DFT results

According to rev-vdW-DF2, the dissociation of adsorbed MoO2F2 into adsorbed MoO2F and F on Mo(110) (remark: the saddle has no imaginary mode on a rigid slab; it probably has a faster way to split) has a d(Mo–F) at the transition state for the bond being cleaved of 2.96 Å, a net QTAIM charge on the adsorbate in the transition state of -2.09 e and a ZPE correction to the forward barrier of -0.03 eV.
At the rev-vdW-DF2 level, Mo(NH3)F5* → Mo(NH3)F4* + F* on the Mo/N-terminated β-Mo2N(001) surface shows a d(Mo–F) at the transition state for the bond being cleaved of 2.62 Å, an abs(ν_imag) at the TS, rigid slab of 167 cm⁻¹, a net QTAIM charge on the adsorbate in the transition state of -1.43 e and a ZPE correction to the forward barrier of -0.03 eV.